First-principles data

We ran DFT-PBEsol on TlCsP₂S₆ (Imm2) (-2.4% biaxial strain parallel to (100)) and found that its length of lattice vector a is 7.136 angstrom, its unit-cell parameter b is 8.845 angstrom, its unit cell dimension c is 8.160 angstrom, its theoretical density is 3.815 g cm⁻³, its average nearest-neighbour interatomic distance is 2.286 angstrom and its shortest S nearest-neighbour distance is 1.981 angstrom.
When NbTaLi₂S₆ (R3) is calculated with PW91, the orientationally averaged effective hole mass (harmonic average) is 0.753 m0.